Computed values

r2SCAN+rVV10 run on hydrogenated a-C containing 36 atom % H (C96H54 supercell), one CO molecule, diffusion bottleneck in a single cell, its center 1.75 Å from the closest atom of the guest-free glass, closest contact d(O–H) = 1.78 Å (remark: not checked against measurements; the glass is a bond-switching model; for the intact gas, which may also react with the glass) finished: overall permeation barrier along the optimal minimum-energy path (MEP) through the glass, referenced to the isolated gas species = 1.89 eV, diffusion barrier (highest point on the lowest-barrier path through the glass, relative to the lowest-energy site) = 2.22 eV, permeation-barrier zero-point correction ΔE_ZPE = 0.07 eV